Si4O5N2 layer on Si(001), Si dangling bond (backed by three Si, a centre of the Pb family) near the interface, 0.9 Å into the Si from interface 1, total charge -1, reaction: Si-H → bare Si + H in a nearby bond by hybrid DFT (HSE06) (remark: one path at one site in one model; an end point may not be fully relaxed; more than one step, with one saddle converged; this method missed its lab check) → energy of the transition state relative to the neutral passivated site alone and an electron at the conduction edge of Si 2.79 eV